{"formula": "the gas-phase ion-pair formation e⁻ + RuCpCl(CO) → RuCpCl⁻ + CO⁺ + e⁻", "xc": "PBE0-D3(BJ)//ωB97X-D3(BJ)", "remark": "not checked against measurements; a ground state's spin is unsure", "thermochemical threshold Eth(0 K) [eV]": 14.84}
{"formula": "amorphous SiO2 (OH/Si = 1/6, modeled as Si36O75H6)", "case": "reaction Si-O + NH3 → Si-NH2 + H-O of one molecule with one Si-O bond, single typical site: bond length 1.62 Å, Si under attack with 4 O neighbors, departing O with 2 Si neighbors and a bond angle of 137°", "xc": "rev-vdW-DF2 on r2SCAN+rVV10 geometries", "remark": "not checked against measurements; the glass is a bond-switching model", "energy of the pre-reaction complex relative to the gas-phase molecule and the bare glass [eV]": -0.10}
{"formula": "surface reaction SiCl3* → SiCl2* + Cl* on the Si-terminated MnP-type RhSi(011) surface (axes b < a < c)", "xc": "harmonic transition-state theory on optB88-vdW//rev-vdW-DF2", "remark": "the same calculation in rev-vdW-DF2 missed its lab check on barriers; no saddle, as the path falls straight to the products", "log10 kf(200 °C) in s⁻¹": 13.0, "log10 kf(300 °C) in s⁻¹": 13.0, "log10 kf(400 °C) in s⁻¹": 12.9, "log10 of the backward rate constant in site⁻¹ s⁻¹ at 300 °C and unit coverages": 7.0}
{"formula": "amorphous In-Ga-Zn-O (In:Ga:Zn = 3:1:2)", "case": "O atom (bonded to 2 In and 2 Ga at 1.86 to 2.52 Å), undefected host, quenched structure no. 3", "xc": "LAK on r2SCAN geometries", "remark": "such values missed their lab check; a learned potential made the glass", "C_Q (e²qQ/h) of ¹⁷O [MHz]": 3.50}
{"formula": "amorphous InGaZnO4 of low density (4.75 g/cm³)", "case": "Ga atom (bonded to 4 O at 1.79 to 1.86 Å), defect-free, quenched sample 7", "xc": "DFT (r2SCAN)", "remark": "such values missed their lab check; a learned potential made the glass", "⁷¹Ga quadrupolar coupling constant C_Q [MHz]": -9.2, "asymmetry parameter η of the electric field gradient tensor": 0.43}
{"formula": "c-Si", "case": "Al–Au defect pair (Al_Si–Au_Si), spin state with total moment 2 μB for defect charge 0 and 1 μB for defect charge -1", "xc": "hybrid DFT (HSE06)", "remark": "the spin is unsure", "configuration-coordinate difference ΔQ between the q = 0 and q = -1 equilibrium geometries [amu^½ Å]": 2.35, "maximum displacement of any atom between the q = 0 and q = -1 geometries [Å]": 0.12}
{"formula": "near-interface O vacancy with added NH, for a-HfO2 on a-In2O3", "case": "a-In2O3 side of interface 1, d = 6.5 Å", "xc": "DFT (r2SCAN)", "remark": "one site in one model; a lower structure may be missing; not checked against measurements", "Eb(NH) (free-radical reference, EF = E_CBM of a-In2O3, positive if bound) [eV]": 3.75}
{"formula": "wz-AlN with a cation-site La concentration of 25%", "case": "unstressed, disorder represented by a single Al36La12N48 quasirandom cell", "xc": "DFT (r2SCAN)", "ε11^S (static, ⊥ c)": 13.36, "clamped static relative permittivity along the c axis": 15.38}
{"formula": "bilayer of MoSSe (Se-Mo-S from the bottom) on MoSe2 in AbA AcA stacking", "case": "stacking listed bottom to top, anions in uppercase, layers strained to a common in-plane lattice constant", "xc": "optB86b-vdW", "remark": "not checked against measurements", "potential step (top vacuum minus bottom vacuum) [mV]": -740.0}
{"formula": "Hf0.25Zr0.75O2 in the polar orthorhombic phase (space group Pca2_1, No. 29) with uncompensated V_O on 3.12% of O sites", "case": "σ = 0, Zr24Hf8O62 SQS (one configuration), homogeneous P reversal through P4_2/nmc", "xc": "HSE06 on r2SCAN+rVV10 geometries", "computed E_gap (at the transition state) [eV]": 1.91}
{"formula": "gas-phase ion-pair formation e⁻ + AlMe2(StBu) → AlMe2⁺ + StBu⁻ + e⁻", "xc": "B2GP-PLYP-D3(BJ)//ωB97X-D3(BJ)", "remark": "not checked against measurements", "thermochemical threshold Eth(0 K) [eV]": 8.08}
{"formula": "3C-SiC", "case": "Si vacancy, 3C, charge state -1, S = 3/2, approximately Td symmetry", "xc": "DD-PBE0 on HSE06 geometries", "total net spin on carbon atoms [electrons]": 2.84, "total net spin on silicon atoms [electrons]": 0.16}
{"formula": "a free-standing (110) film of 8 cation layers cut from monoclinic (P21/c) Hf0.5Zr0.5O2", "case": "Hf and Zr in alternate planes, with 1 H2O taken up on each face per 38 Å² cell", "xc": "r2SCAN+rVV10", "remark": "not checked against measurements; sensitive to the arrangement of H", "cation sublattice layer spacing L1–L2 (L1 at the face with the higher vacuum level E_vac) [Å]": 1.341, "cation sublattice layer spacing L2–L3 (L1 at the face with the higher vacuum level E_vac) [Å]": 2.212, "cation sublattice layer spacing L3–L4 (L1 at the face with the higher vacuum level E_vac) [Å]": 1.462, "cation sublattice layer spacing L4–L5 (L1 at the face with the higher vacuum level E_vac) [Å]": 2.154, "cation sublattice layer spacing L5–L6 (L1 at the face with the higher vacuum level E_vac) [Å]": 1.463, "cation sublattice layer spacing L6–L7 (L1 at the face with the higher vacuum level E_vac) [Å]": 2.209}
{"formula": "orthorhombic PtSi", "xc": "TASK", "remark": "not checked against measurements; the lattice has imaginary phonons at 295 K in one or more functionals", "(ρ₀λ)_a, constant mean free path [×10⁻¹⁶ Ω m²]": 13.9, "(ρ₀λ)_b, constant mean free path [×10⁻¹⁶ Ω m²]": 17.4, "product of bulk resistivity and electron mean free path for current along c, with constant mean free path [×10⁻¹⁶ Ω m²]": 18.8, "direction-averaged ρ₀λ product (constant mean free path approximation) [×10⁻¹⁶ Ω m²]": 16.4}
{"formula": "gaseous AlCl3", "xc": "PBE0-D3(BJ)", "electric dipole moment [D]": 0.00, "ε_HOMO [eV]": -9.40, "computed ε_LUMO − ε_HOMO [eV]": 7.90, "E_ZPE [kJ/mol]": 12.7, "entropy S°(T) at T = 298 K [J/(mol K)]": 313}
{"formula": "polar orthorhombic (Pca21) HfO2 with Er on 6.25% of the cation sites and compensating vacancies on 1.56% of the O sites", "case": "(111) film at +2% biaxial strain, one quasi-random Hf30Er2O63 cell, single domain, axis 1 the long one and 3 along the polarization as counted from fluorite", "xc": "DFT (LDA)", "remark": "not checked against measurements", "piezoelectric modulus e33 [C/m²]": -1.20, "piezoelectric modulus e31 [C/m²]": -1.55, "piezoelectric modulus e32 [C/m²]": -1.43, "piezoelectric modulus e15 [C/m²]": -0.19, "piezoelectric modulus e24 [C/m²]": 0.75}
{"formula": "amorphous SiO2 with 4.1 OH per nm²", "case": "bis(2,4-dimethylpentadienyl)ruthenium adsorbed on a full inhibitor layer of acetic acid (bound by AcOH + OH* → C2H3O2* + H2O; 3.4 per nm²), 1.45 nm² cell", "xc": "ωB97M-V//r2SCAN+rVV10", "remark": "not checked against measurements; one patch of a glass that a learned potential made; the slab has a lower form", "ΔE_ads for the molecularly adsorbed state (negative = stable) [eV]": -0.87}
{"formula": "wurtzite AlN", "sg": "P6_3mc", "case": "As incorporated on the N sublattice, net charge: +2, number of unpaired electrons: 2", "xc": "DFT (r2SCAN)", "remark": "rough, as its electronic state depends on the k-points", "minimum arsenic–aluminum separation r_min [Å]": 2.30, "bond-stretching force constant k between As and its nearest Al neighbor [eV/Å²]": 9.5, "As–Al distance to the 2nd nearest Al atom [Å]": 2.32, "As–Al stretching force constant for the 2nd nearest Al atom [eV/Å²]": 8.1, "distance between As and its 3rd closest Al neighbor [Å]": 2.38, "k_stretch(As–Al) for the 3rd nearest Al [eV/Å²]": 7.0}
{"formula": "beta-Ga2O3", "sg": "C2/m", "case": "Sn incorporated on the Ga sublattice, 4i site, CN = 6 (O), mean d = 2.00 Å", "experiment": "Ga2O3 (β, C2/m): defect level below the conduction band 10 meV (for Sn, donor, activation energy)", "xc": "DD-RSH-CAM + a hydrogenic model with r2SCAN's band mass", "remark": "the host's gap may be too wide; this method missed its lab check", "ε(+1/0) − Ev [eV]": 5.71, "Ec − ε(+1/0) [eV]": 0.03}
{"formula": "BaTiO3", "sg": "P4mm", "case": "cleavage along the (100) plane, tetragonal perovskite structure, cut between atomic planes 1.99 Å apart, with Ti and O outermost on one side and Ba and O on the other", "xc": "DFT (r2SCAN)", "remark": "in r2SCAN the structure is unstable, or nearly so, even before it's strained", "unrelaxed E_sep (opening δ = 1.4 Å) [J m-2]": 1.899, "unrelaxed E_sep (opening δ = 1.9 Å) [J m-2]": 2.199, "unrelaxed E_sep (opening δ = 2.6 Å) [J m-2]": 2.388, "unrelaxed E_sep (opening δ = 3.6 Å) [J m-2]": 2.476}
{"formula": "second transition state in the aqueous cleavage of the Si-O bond of Si(CH3)2F-OSiH3 (a cluster model of a low-k organosilicate) by HF2⁻", "case": "3 further explicit waters, etchant at 1 mol/L, associative path; at this point: Si-O breaks and H transfer", "xc": "ωB97M-V/SMD//B3LYP-D4", "Si–O(leaving group) Wiberg bond index": 0.33, "IAO charge on the central Si atom [e]": 1.76, "charge of the departing O atom in the intrinsic atomic orbital basis [e]": -0.92}
{"formula": "neutral Sc atom interacting with a neutral Ru atom in vacuum", "case": "collision treated classically, repulsive wall only, lowest state found, as a function of relative translational energy", "xc": "scalar-relativistic r2SCAN", "remark": "not checked against measurements", "diffusion cross section at 100 eV [Å²]": 3.61, "diffusion cross section at 300 eV [Å²]": 2.36, "diffusion cross section at 1000 eV [Å²]": 1.33, "diffusion cross section at 3000 eV [Å²]": 0.670}
{"formula": "monoclinic ZrO2", "sg": "P2_1/c", "case": "Sn incorporated on the Zr sublattice, charge-state-specific ground-state geometry", "xc": "hybrid DFT (HSE06)", "remark": "not checked against measurements", "ε(+1/0) − Ev [eV]": 0.27, "pressure coefficient of the (+1/0) transition level relative to the valence band maximum [meV/GPa]": -8, "pressure dependence of the (+1/0) level depth below EC, d(EC − ET)/dP [meV/GPa]": 4}
{"formula": "neutral Ru atom interacting with a neutral Rh atom in vacuum", "case": "lowest-energy state found, separate α and β spatial orbitals", "xc": "scalar-relativistic LDA", "remark": "unlike r2SCAN's", "Nα − Nβ at R = 0.6 Å": 3, "Nα − Nβ at R = 1.8 Å": 1}
{"formula": "bare tungsten(110)", "case": "MoCl5 adsorbed on a full inhibitor layer of diethyl disulfide (bound by Et2S2 → 2 C2H5S*; 2.7 per nm²), less one molecule per cell,, surface cell area 1.48 nm², p = 10 Pa", "xc": "transition-state theory on rev-vdW-DF2//r2SCAN+rVV10", "remark": "not checked against measurements; the inhibitors move aside, over an unknown barrier; with estimated vibrations", "common logarithm of the fraction of sites occupied by the intact molecule at equilibrium at 400 °C, disregarding reactions": 0.0}
{"formula": "BBB* → B2* + B* on the Al-terminated θ-CuAl2(001) surface", "xc": "r2SCAN+rVV10//rev-vdW-DF2", "remark": "the same calculation in rev-vdW-DF2 missed its lab check; the saddle has no imaginary mode on a rigid slab", "reaction barrier measured from the adsorbed reactant [eV]": 0.83}
{"formula": "F + F system (two neutral atoms in free space)", "case": "lowest-energy state found, separate α and β spatial orbitals", "xc": "scalar-relativistic r2SCAN", "⟨S²⟩ at 0.07 Å": 0.00, "⟨S²⟩ at 0.1 Å": 0.00, "⟨S²⟩ at 0.125 Å": 0.00, "⟨S²⟩ at 0.15 Å": 0.00, "⟨S²⟩ at 0.2 Å": 2.02, "⟨S²⟩ at 0.25 Å": 2.02}
{"formula": "CoSi2", "case": "loosely packed step along the [11-2] direction on the (111) facet, fluorite structure, unreconstructed, terrace ending in a whole Si-Co-Si layer, one layer high, from the vicinal (153) surface with terraces 5.6 Å wide, second lowest-energy edge termination in PBEsol at midway chemical potentials, whose least coordinated atom is Si with 5 neighbours, stoichiometric, for the Si atom with 5 neighbours within 2.76 Å", "xc": "DFT (PBEsol)", "outward displacement from the bulk position normal to the vicinal surface [Å]": -0.12, "average relative bond-length change Δd/d_bulk [%]": -2.5}
{"formula": "reaction RhCp(CO)2* → Rh(cyclo[CCHCHCHCH])(CO)2* + H* on Rh(211)", "xc": "harmonic transition-state theory on r2SCAN+rVV10//rev-vdW-DF2", "remark": "the same calculation in rev-vdW-DF2 missed its lab check on barriers; the barrier may be too low, as DFT didn't follow the whole path; it probably has a faster way to split; the slab's lower magnetic state isn't used", "log10 of the backward rate constant in site⁻¹ s⁻¹ at 300 °C and unit coverages": 8.4, "log10 of the reactive sticking probability at 300 °C": 0.0}
{"formula": "non-crystalline In-Ga oxide of metal composition In:Ga = 1:1", "case": "Ga atom (bonded to 4 O; 2.85 Å from the defect) at an O vacancy (charge +2; the missing O was bonded to 1 In and 2 Ga; nearest metals Ga at 1.8 Å, In at 2.3 Å, Ga at 2.7 Å, Ga at 2.8 Å and In at 3.2 Å)", "xc": "LAK on r2SCAN geometries", "remark": "such values missed their lab check; a learned potential made the glass; includes a lasting rearrangement of the glass", "⁷¹Ga quadrupolar coupling constant C_Q [MHz]": -16.1}
{"formula": "gas-phase dissociation GeHEt⁻ → GeEt⁻ + H", "xc": "ωB97M-V//ωB97X-D3(BJ)", "remark": "not checked against measurements", "dissociation energy (T = 0 K) [eV]": 2.89}
{"formula": "ferroelectric Pca2_1 ZrO2(001) film sandwiched between W(110) electrodes under short-circuit conditions", "case": "8-cation-layer film, bcc-W strained to the film lattice, abrupt monodomain model, polarization referenced to the cubic fluorite phase", "xc": "PBEsol on r2SCAN+rVV10 geometries", "remark": "not checked against measurements", "out-of-plane electric field in the film (negative when opposite to the polarization) [MV/cm]": 0.6}